Calculated properties

At the rSCAN level, BiI6KMg (space group P312) (under an applied pressure of 3 GPa) shows an atomic volume of 38 Å^3/atom.
At the PBEsol+DMFT level, CoH6KZn (space group P312) shows a maximum long-time d-shell magnetic moment in the paramagnetic phase of 0.028 μ_B and a max. instantaneous d moment of 1.186 μ_B.